Simulation summary

The reaction O-SnCl3* + H2O → O-SnCl2(OH)* + HCl (co-reactant's ligand exchange; following O-H* + SnCl4 → O-SnCl3* + HCl; the grafted Sn is bonded to one O and one OH of the surface) on amorphous InGaZnO4 with 6.9 OH per nm² (1.16 nm² cell) was studied in r²SCAN+rVV10 (remark: one patch of a glass that a learned potential made), where its Sn–O interatomic distance for the new bond in the product structure equals 2.05 Å.